Computed values

## CoNi (R-3m), (10-10) face, 4.2 Å thick layer
AM05 results
magnetic moment per atom: 1.2 μ_B/atom

## FeGeSi (Ima2), (010) face, 8.5 Å thick layer
DFT-PBEsol results
magnetic moment per atom: 0.3 μ_B/atom

## MnCoAl2 (P4/mmm), (110) face, 7.9 Å thick layer
DFT-PBEsol results
magnetic moment per atom: 0.7 μ_B/atom

## Ni2Au (C2/m), (100) face, 13.1 Å thick layer
DFT (LDA) results
magnetic moment per atom: 0.4 μ_B/atom

## Fe2CoO3, (001) surface slab, ~13 Å thick, outermost Fe replaced by Mn
DFT-PBEsol results
magnetic moment per atom: 1.9 μ_B/atom

## alpha-MoCl3 (C2/m), sheet, 2 layers
rev-vdW-DF2 results
magnetic moment per atom: 0.2 μ_B/atom

## Hf2VSe6, sheet
DFT-PBE results
magnetic moment per atom: 0.1 μ_B/atom

## FeCo2Ni (P4/mmm), (110) surface, 6.9 Å film
WC results
magnetic moment per atom: 1.7 μ_B/atom